{"formula": "Mo3SeS5", "case": "free-standing 2D crystal", "xc": "DFT (PBEsol)", "remark": "doubtful", "conduction band minimum below the vacuum level [eV]": 4.4}
{"formula": "4H-ZnS", "case": "(11-20)-oriented surface, 9.6 Å film", "lab value": "ZnS (zincblende, F-43m): electron affinity = 3.9 eV", "xc": "HSE06@PBE", "conduction band minimum below the vacuum level [eV]": 3.4}
{"formula": "Y2Se3", "sg": "No. 166", "case": "free-standing 2D crystal, 1 layer", "xc": "DFT (r2SCAN)", "conduction band minimum below the vacuum level [eV]": 4.7}
{"formula": "ZrO2", "sg": "Pca21", "case": "(100) surface, 13.3 Å film", "lab value": "ZrO2 (phase not stated): electron affinity = 2.5 eV", "xc": "DFT (PBEsol)", "conduction band minimum below the vacuum level [eV]": 3.7}